Simulation summary

Crystal; Space group; Functional; Remark; Result
MoTaW2; P4/mmm; DFT-r2SCAN; -; ΘD (elastic) 361.2 K
BeZnS2; P-4m2; DFT-PBEsol; -; "elastic modulus C13 68.10 GPa; elastic modulus C33 133.9 GPa; elastic modulus C44 61.05 GPa; Poisson's ratio (Voigt–Reuss–Hill average) 0.275; vL (polycrystal) 6.577 km/s; transverse elastic wave velocity in the polycrystal 3.662 km/s"
Pb2CdTe3; P-3m1; DFT-PBEsol; without LO-TO splitting; highest-frequency Γ mode without LO–TO splitting 119 cm⁻¹
B2 AlIr; -; DFT-PBEsol; -; "vL (polycrystal) 5.314 km/s; transverse elastic wave velocity in the polycrystal 2.727 km/s; ΘD (elastic) 383.1 K"